Task: estimate the r²SCAN molecular dynamics result for the recoil ejection of P from the surface of clean InP(110) surface (one trajectory, P atom with 3 P-In bonds to the surface, 0.01 Å down from the highest atom, given 6.967 eV at 50° from the outward surface normal, random unshadowed azimuth, cell area 1.47 nm², T = 0 K).
Answer: normal translational energy E_n of P at time 12.78 fs 2.76 eV, normal translational energy E_n of P at time 24.53 fs 2.97 eV, normal translational energy E_n of P at time 37.75 fs 2.35 eV, normal translational energy E_n of P at time 50.39 fs 1.67 eV, normal translational energy E_n of P at time 67.21 fs 0.97 eV and normal translational energy E_n of P at time 92.42 fs 0.48 eV